Computed values

Task: estimate the PBEsol result for Na2TiMoO6 (R3).
Answer: unit-cell parameter a 5.385 Å and lattice constant c 13.37 Å